{"formula": "9R metallic lithium", "xc": "DFT (PBEsol)", "bulk modulus [GPa]": 14, "observed": "Li (Im-3m): bulk modulus 11.6 GPa (300 K)"}
{"formula": "CdMg2Zn2SeTe4", "sg": "Cm", "xc": "PET-OMat-S+D3(BJ) (machine-learned potential)", "bulk modulus [GPa]": 43}
{"formula": "lutetium scandium aluminum oxide (Lu2ScAlO6)", "sg": "C2/m", "xc": "MACE-MPA-0 (machine-learned potential)", "bulk modulus [GPa]": 170}
{"formula": "In4AlP4Sb", "sg": "R3m", "xc": "MACE-MPA-0 (machine-learned potential)", "bulk modulus [GPa]": 64}
{"formula": "As2S2Se", "sg": "R-3m", "case": "in the Sc2S2Se lattice", "xc": "PET-OMat-S+D3(BJ) (machine-learned potential)", "bulk modulus [GPa]": 28}
{"formula": "AgCuZnSiTe4", "sg": "I-4", "xc": "DFT (PBEsol)", "bulk modulus [GPa]": 53}
{"formula": "calcium magnesium telluride (Ca2MgTe3)", "sg": "Immm", "xc": "DFT (PBEsol)", "bulk modulus [GPa]": 43}
{"formula": "Ir-Cu-Al compound Ir3CuAl3", "sg": "R3m", "xc": "SevenNet-0 (machine-learned potential)", "bulk modulus [GPa]": 198}
{"formula": "CrTa4NbSi6", "sg": "P2/m", "xc": "PET-OMat-S (machine-learned potential)", "bulk modulus [GPa]": 131}
{"formula": "indium aluminum phosphide (InAl2P3)", "sg": "Imm2", "case": "in the InAl2As3 lattice", "xc": "DFT (PBEsol)", "bulk modulus [GPa]": 47}
{"formula": "Ni-Ag-In compound Ni3AgIn5", "sg": "I-4m2", "xc": "PET-OMat-S (machine-learned potential)", "bulk modulus [GPa]": 76}
{"formula": "Ba3Sc4O9", "sg": "R-3", "xc": "SevenNet-0+D3(BJ) (machine-learned potential)", "remark": "doubtful", "bulk modulus [GPa]": 124}